| Crystal | Theory | Remark | Result |
|---|---|---|---|
| P42/mnm IrO2(100) on P42/mnm ZnSb2O6(100) | r²SCAN+rVV10 with HSE06 band edges | this method failed a lab check: a barrier's change between two metals on one substrate | electron barrier 0.00 eV; hole barrier 2.81 eV |
| LaNi₃/AlN (000-1) Schottky junction | r²SCAN with HSE06 band edges | this method failed its lab check | electron barrier 2.79 eV; hole barrier 2.82 eV |
| R3c LiNbO₃ (11-20)/I4/mmm Ba₂ZrS₄ (101) interface | r²SCAN+rVV10 with HSE06 band edges | - | valence offset (film less substrate) -2.60 eV; conduction offset (film less substrate) 1.07 eV |
| β-(Al₀.₁₂₅Ga₀.₈₇₅)₂O₃–β-Ga₂O₃ heterointerface grown on β-Al₀.₇₅Ga₁.₂₅O₃(010) | a dielectric-dependent hybrid with spin–orbit coupling | this method failed a lab check: barrier for holes | hole barrier from the first layer into the second 0.025 eV |
| Ta₃Sn/CdZnTe₂ (001) Schottky junction | r²SCAN with HSE06 band edges | this method failed its lab check | electron barrier 0.81 eV; hole barrier 0.67 eV |
| P31c Ge3N4(10-10) on I-42d CuInS2(101) | r²SCAN+rVV10 with HSE06 band edges | - | valence offset (film less substrate) -2.01 eV; conduction offset (film less substrate) 0.63 eV |
| InAlAs (In fraction 0.0625)–In₀.₂₅Ga₀.₇₅As₀.₆₈₇₅P₀.₃₁₂₅ heterointerface grown on In₀.₂₅Ga₀.₇₅As(110) | HSE06 with spin–orbit coupling | - | electron barrier from the first layer into the second -0.458 eV; hole barrier from the first layer into the second -0.399 eV; calculated first layer's gap 1.938 eV; calculated second layer's gap 1.081 eV |
| P6₃/mmc ZrNi₃ (0001)/I-42d CuAlS₂ (103) junction | r²SCAN+rVV10 | this method failed a lab check: work of separation | work of separation 2.36 J/m² |
| crystalline MoYN₂ gate on HfO₂, with 2 O/nm² at the interface | r²SCAN | a learned potential made the glass | work function of the parted electrode 3.869 eV; unrelaxed work of separation 3.213 J/m² |
| Pm-3m ZrRu (100)/Ia-3 Lu₂O₃ (100) junction | r²SCAN+rVV10 | - | shortest distance across 2.07 Å; interface dipole 2.08 eV |
| InGaSb (In fraction 0.4375)–InAsSb (Sb fraction 0.625) heterointerface grown on InAs₀.₃₇₅Sb₀.₆₂₅(001) | HSE06 with spin–orbit coupling | a layer has next to no gap | electron barrier from the first layer into the second -0.295 eV; hole barrier from the first layer into the second 0.161 eV; calculated first layer's gap 0.108 eV; calculated second layer's gap -0.027 eV |
| amorphous Ge0.7Sm0.3O1.85 on GaN | r²SCAN with hybrid band edges | a learned potential made the glass; this method failed a lab check: barrier for electrons; 4f levels left out | electron barrier 1.355 eV |
| Au/CdSe (10-10) Schottky junction | r²SCAN | - | interface energy 0.53 J/m² |
| 2D heterostructure WSeTe/WTeSe | r²SCAN+rVV10 | - | binding energy 17.79 meV/Å²; spacing 3.721 Å; interface dipole -0.095 eV |
| In0.125Al0.25Ga0.625As/GaAs0.8125Sb0.1875 on GaAs(001) | HSE06 with spin–orbit coupling | - | electron barrier from the first layer into the second -0.102 eV; hole barrier from the first layer into the second -0.388 eV; calculated first layer's gap 1.479 eV; calculated second layer's gap 0.989 eV |
| I4/mmm TiAl3(101) on P63/mmc MnTe(0001) | r²SCAN+rVV10 with HSE06 band edges | this method failed a lab check: a barrier's change between two metals on one substrate | electron barrier 0.91 eV; hole barrier 0.16 eV |
| Fm-3m Pd (110)/Cmcm HfTe₅ (010) junction | r²SCAN+rVV10 | - | work of separation 1.92 J/m²; shortest distance across 2.55 Å; contact potential 0.33 eV |
| P4₃2₁2 SiO₂ (101)/C2/m Gd₃BiO₃ (100) junction | r²SCAN+rVV10 | - | work of separation 2.25 J/m²; shortest distance across 1.61 Å; interface dipole 0.86 eV |
| F-43m AlAs(110) on F-43m HoNiSb(110) | r²SCAN+rVV10 | - | work of separation 1.39 J/m²; shortest distance across 2.37 Å; interface dipole 0.92 eV |
| Ia-3d Y3Al5O12(110) on Pbca ZnSb(010) | r²SCAN+rVV10 with HSE06 band edges | - | valence offset (film less substrate) -3.48 eV |
| InGaP (In fraction 0.9375)–In₀.₅₆₂₅Al₀.₄₃₇₅As₀.₉₃₇₅P₀.₀₆₂₅ heterointerface grown on InP(001) | HSE06 with spin–orbit coupling | - | electron barrier from the first layer into the second 0.159 eV; hole barrier from the first layer into the second -0.182 eV; calculated first layer's gap 1.365 eV; calculated second layer's gap 1.341 eV |
| P4₂/nmc HfO₂ (101)/R-3m RbNdS₂ (0001) junction | r²SCAN+rVV10 | - | work of separation 0.19 J/m²; shortest distance across 3.09 Å; interface dipole 0.38 eV |
| Fd-3m LiGa (111)/Im-3m V (111) junction | r²SCAN+rVV10 | - | work of separation 3.18 J/m²; shortest distance across 2.60 Å; contact potential -0.94 eV |
| 4H-SiC covered by Nb₀.₈Ta₀.₂O₂.₅ | r²SCAN with hybrid band edges | a learned potential made the glass | hole barrier 2.146 eV |
| Pnma Ni2Si(001) on Cmc21 BaZnF4(010) | r²SCAN+rVV10 with HSE06 band edges | this method failed a lab check: a barrier's change between two metals on one substrate | electron barrier 1.55 eV; hole barrier 5.61 eV |
| InGaP (In fraction 0.5)–AlGaAs (Al fraction 0.3125) heterointerface grown on GaAs(001) | HSE06 with spin–orbit coupling | - | electron barrier from the first layer into the second 0.090 eV; hole barrier from the first layer into the second -0.312 eV; calculated first layer's gap 1.940 eV; calculated second layer's gap 1.718 eV |
| cubic perovskite-structured KTaO₃ (110) with a Nb (110) overlayer | r²SCAN+rVV10 | - | spacing 1.37 Å |
| Cmce Ga (100) on top of Fm-3m Xe (111) | r²SCAN+rVV10 with HSE06 band edges | this method failed a lab check: a barrier's change between two metals on one substrate | electron barrier 3.19 eV; hole barrier 3.78 eV |
| Cmcm ZrSi (001)/C2/m HgCdO₂ (100) junction | r²SCAN+rVV10 | - | shortest distance across 1.69 Å; interface dipole -0.91 eV |
| Ir₃Ca gate on ZrO₂ | r²SCAN | a learned potential made the glass; this method failed a lab check: effective work function on HfO₂ | effective work function 3.841 eV |
| I4/mmm La₂O₂Te (103)/Cmc2₁ BaZnF₄ (010) junction | r²SCAN+rVV10 | - | work of separation 0.58 J/m²; shortest distance across 2.59 Å; interface dipole 0.52 eV |
| HfGe₂/In₂AsP (001) Schottky junction | r²SCAN with HSE06 band edges | this method failed a lab check: a barrier's change between two contacts on one III–V crystal; this method failed a lab check: a barrier's change between two nitrides or other such compounds on Si or Ge | electron barrier 0.02 eV; hole barrier 0.74 eV |